Crystal & System & Method & Remark & Result \\
\hline
Ru(0001)-(1×1)-H with H in fcc sites & reaction aniline → NHPh* + H* (by N-H scission), 1.01 nm² cell & rev-vdW-DF2//r2SCAN+rVV10 & r2SCAN+rVV10 missed its lab check on barriers & activation barrier (from the adsorbed state) 1.95 eV; transition-state energy (relative to the separated reactants) 1.27 eV \\
α-AlF$_3$(01$\bar{1}$2) with an added AlF$_3$ monomer & ligand transfer F* + HCl → Cl* + HF, which hands Cl to the added Al atom (originally bonded to 5 F), 1.92 nm² cell & r2SCAN+rVV10 & this method missed its lab check on barriers; a higher saddle may lie on the way; the barrier may be largely the molecule's release from another site & activation barrier (from the adsorbed state) 1.62 eV; transition-state energy (relative to the separated reactants) 0.54 eV; reverse barrier (from the adsorbed products) 0.48 eV \\
Si(110):Cl & reaction AsH3(g) + Cl* → AsH2* + HCl(g) (exchange with a surface group; the two bonds swap partners) at a surface Si atom, 1.25 nm² cell & r2SCAN+rVV10 & not checked against measurements; includes the strain of a crowded layer & activation barrier (from the adsorbed state) 3.31 eV; transition-state energy (relative to the separated reactants) 3.13 eV \\
amorphous Si2N2O & reaction Si-N + NH3 → Si-NH2 + H-N of one molecule with one Si-N bond, at one 1.75 Å bond picked as typical, with the attacked Si bonded to 4 N, and the leaving N to 3 Si at angles of 90° and 151° to the bond & r2SCAN+rVV10 & barely checked against measurements; a learned potential made the glass; other bonds change too; probably about 0.2 eV too low, to judge by coupled cluster on molecules; the highest of 2 saddles; includes the molecule's move from another atom, where it may react more easily; leaves out any barrier to the bond's final parting & activation barrier (from the molecule's lowest state beside the bond) 2.47 eV \\
otherwise H-terminated Si(001)-(2×1) & reaction SiH3Cl(g) → SiH3* + Cl* (dissociative adsorption; SiH3 goes to the Ge atom and Cl to the Si atom) at neighbouring atoms of two dimers in one row (bare Si and bare Ge), 2.36 nm² cell & rev-vdW-DF2//r2SCAN+rVV10 & r2SCAN+rVV10 missed its lab check on barriers & activation barrier (from the adsorbed state) 0.32 eV; transition-state energy (relative to the separated reactants) -0.34 eV; reverse barrier 1.99 eV; overall barrier (largest rise from any state to a later one) 0.32 eV \\
GaAs(110), with one OH on each top Ga and one H on each top As & etch step *Ga + *OH + HBr(g) → *Ga-Br + H2O(g) (HBr turning OH into H2O), 1.35 nm² cell & rev-vdW-DF2//r2SCAN+rVV10 & not checked against measurements; a higher saddle may lie on the way; the saddle covers only a later part of the step; the surface is metastable, as it has a lower form & activation barrier (from the start of the path) 0.10 eV; transition-state energy (relative to the separated reactants) -0.89 eV; overall barrier (largest rise from any state to a later one, desorption included) 0.48 eV \\
a-Al$_2$O$_3$ & reaction Al-O + CH3OH → Al-OCH3 + H-O of one molecule with one Al-O bond, at one 1.73 Å bond picked for a low transition state, with the attacked Al bonded to 4 O, and the leaving O to 3 Al at angles of 127° and 134° to the bond & PBE0-D3(BJ) on r2SCAN+rVV10 geometries & barely checked against measurements; a learned potential made the glass; other bonds change too; probably about 0.2 eV too low, to judge by coupled cluster on molecules; the search is unsure in glasses with a metal; includes the molecule's move from another atom, where it may react more easily; the attacked bond doesn't fully break & activation barrier (from the molecule's lowest state beside the bond) 0.33 eV \\
non-crystalline SiO$_2$ carrying 4.1 Si-CH$_3$ moieties per nm² & etch step (*O)2Si(CH3)2 + HF(g) + H2O(g) → (*O)SiF(CH3)2 + *OH + H2O(g) (HF breaking the Si-O back bond, with H2O as the proton's relay), at the Si that starts bonded to O at 1.64, O at 1.65, C at 1.84 and C at 1.85 Å, whose 1.65 Å bond breaks, 1.45 nm² cell & rev-vdW-DF2//r2SCAN+rVV10 & r2SCAN+rVV10 missed its lab check on barriers; a lower adsorbed state, with the proton already passed, may exist; may include the release of crowding strain; one patch of a glass that a learned potential made; one site of one small amorphous model & activation barrier (from the adsorbed state) 1.23 eV \\
amorphous HfO$_2$ surface bearing 6.7 OH groups per nm² & reaction WCl5 → WCl4* + Cl*, 1.19 nm² cell & HSE06-D3(BJ)//r2SCAN+rVV10 & r2SCAN+rVV10 missed its lab check on barriers; a higher saddle may lie on the way; includes a rearrangement of the surface; one patch of a glass that a learned potential made; other bonds change too & activation barrier (from the adsorbed state) 0.25 eV \\
TiN(100) (clean surface) & reaction Ru(C6H6)(chd) → Ru(chd)* + C6H6* (Ru(C6H6)(chd) = (benzene)(1,3-cyclohexadiene)ruthenium) at a full inhibitor layer of aniline (bound by aniline → C6H6N* + ½ H2; 4.5 per nm²), less one molecule per cell,, 1.78 nm² cell & r2SCAN+rVV10 & not checked against measurements; from a constrained structure, not a true saddle; its electronic state is in doubt & activation barrier (from the adsorbed state) 3.21 eV \\
NH$_2$/NH-terminated amorphous Si$_3$N$_4$ (4.3 NH$_2$/nm², 4.3 NH/nm²) & reaction N-H* + Hf(NEtMe)4 → N-Hf(NEtMe)3* + HNEtMe (Hf(NEtMe)4 = tetrakis(ethylmethylamido)hafnium) at a full inhibitor layer of acetic acid (bound by AcOH + NH2* → C2H3O2* + NH3; 4.3 per nm²), 1.16 nm² cell & optB88-vdW//r2SCAN+rVV10 & not checked against measurements; crowded by its periodic images; its edge-sharing tetrahedra may be unusually reactive; one patch of a glass that a learned potential made; the slab has a lower form & activation barrier (from the adsorbed state) 1.94 eV \\
fluorinated bixbyite In$_2$O$_3$(111) with 3.4 F/nm² & ligand transfer F* + SiCl4 → Cl* + SiFCl3, which hands Cl to a top In atom (originally bonded to 3 O and 3 F), 1.78 nm² cell & rev-vdW-DF2//r2SCAN+rVV10 & r2SCAN+rVV10 missed its lab check on barriers & activation barrier (from the adsorbed state) 0.84 eV; transition-state energy (relative to the separated reactants) 0.47 eV; reverse barrier (from the adsorbed products) 1.71 eV; overall barrier (largest rise from any state to a later one, desorption included) 0.84 eV \\
hydroxylated wurtzite ZnO(0001), with 5.6 bridging OH per nm² & reaction O-H* + SiMe3(NMe2) → O-SiMe3* + HNMe2 (SiMe3(NMe2) = (dimethylamino)trimethylsilane), 1.08 nm² cell & HSE06-D3(BJ)//r2SCAN+rVV10 & r2SCAN+rVV10 missed its lab check on barriers; a lower path may exist; includes a rearrangement of the surface; the polar slab has an unscreened field & activation barrier (from the adsorbed state) 0.94 eV \\
Cu(111) with a terrace Br density of 4.6 per nm² & etch step *CuBr + *Br → CuBr2(g) (the Cu is an adatom, and takes Br from the terrace), 0.88 nm² cell & r2SCAN+rVV10 & not checked against measurements; the saddle may be that of another motion & activation barrier 0.10 eV; reverse barrier (from the adsorbed products) 0.46 eV \\
4H-SiC(000$\bar{1}$) with single-bilayer steps and hydrogen passivation everywhere but the reaction site & reaction H(g) + CH3* → CH2* + H2(g) (abstraction by a radical) at a surface Si atom at a step's edge, a neighbouring Si bears H, 2.62 nm² cell & ωB97M-V//r2SCAN+rVV10 with a CCSD(T) cluster correction & r2SCAN+rVV10 missed its lab check on barriers; a barrierless path may exist & activation barrier (from the adsorbed state) 0.37 eV; transition-state energy (relative to the separated reactants) 0.39 eV; reverse barrier (from the adsorbed products) 0.63 eV; overall barrier (largest rise from any state to a later one, desorption included) 0.39 eV \\
W(110) (clean surface) & reaction Mo(PhEt)2 → C16H19Mo* + H* (by C-H scission; Mo(PhEt)2 = bis(ethylbenzene)molybdenum) at a full inhibitor layer of butanethiol (bound by BuSH → C4H9* + S* + ½ H2; 2.7 per nm²), 1.48 nm² cell & rev-vdW-DF2//r2SCAN+rVV10 & not checked against measurements; an unconfirmed saddle; the inhibitors move aside, over an unknown barrier & activation barrier (from the adsorbed state) 1.49 eV \\